Computed values

1. NpLiCl₆ [R3̄]: hybrid DFT (HSE06) calculated band gap 2.55 eV